FeCo2PtNi4 [Pmmm], neutral Ni vacancy (next to 4 Co, 4 Fe and 4 Ni), 32-atom cell, from the pure elements by r2SCAN+rVV10 -> formation enthalpy 2.1 eV
CrNi3 [P63/mmc] by HSE06 -> density of states within about 0.4 eV of the Fermi energy 0.406 states/eV per atom, spin polarization near EF -17.74 %, largest local spin magnetic moment μ_spin 3.600 μ_B
Sr2PbO4-type dicadmium stannate, Br_O center (5-fold site), doped with 12.5% bromine by WC -> theoretical energy separation between the highest filled and lowest empty states 0.000 eV
NiAg2CuO4 [P2/m, #10], neutral V_Ni center, periodic cell with 32 atoms by HSE06 -> density of states within about 0.4 eV of the Fermi energy 0.018 states/eV per atom, total spin magnetic moment of the cell 8 μ_B, largest local spin magnetic moment μ_spin 1.052 μ_B
Ca2CdAs2 [Cmc2_1, #36], (010) slab, 16.2 Å thick by r2SCAN -> surface energy per unit area 0.8 J m-2
Sr2SbBr [I41/amd] by r2SCAN+D4+SOC -> ΔEf -1.8 eV per atom
Y8NSe3S3 [R-3m, #166], neutral Y_i center, 30-atom supercell, referenced to the pure elements by PBEsol -> formation enthalpy 2.6 eV
CaZnPtGe2 [I-4m2, #119], (100) slab, 4.2 Å thick by BEEF-vdW (remark: doubtful) -> density of states within about 0.2 eV of the Fermi energy 0.406 states/eV per atom